formula	case	theory	remark	net Al growth per cycle (400 °C) [atoms/nm²]	net Ru growth per cycle (400 °C) [atoms/nm²]
thermal ALD of RuAl on Al-terminated RuAl(100) from Ru(chd)(CO)3, then Al(CH3)3	doses: 10 Pa for 2 s then 100 Pa for 10 s, with 5 s purges, chd: 1,3-cyclohexadiene	a mean-field microkinetic model on optB88-vdW//rev-vdW-DF2 (worse than guessing on published processes)	this model missed its lab check; growth from the precursor alone may be false; the model has no sink for the precursor's carbon, so any that stays limits growth; unlimited, CVD-like growth from an endless supply of gas, off the film's composition, with solid Al2O3 favoured; the co-reactant alone keeps depositing its own metal	2.9	0.20